r²SCAN, with a core hole gives Bi7Se11 (R-3m) (element: Se) an average Se 3d5/2 core-electron binding energy (CEBE) in the core-hole approach of 52.96 eV and a ΔE_B of Se 3d5/2 (max − min over sites) of 0.94 eV.
r²SCAN, with a core hole gives HfTaSe4 (P2/m) (element: Se) an average Se 3d5/2 core-electron binding energy (CEBE) in the core-hole approach of 53.68 eV and a ΔE_B of Se 3d5/2 (max − min over sites) of 0.47 eV.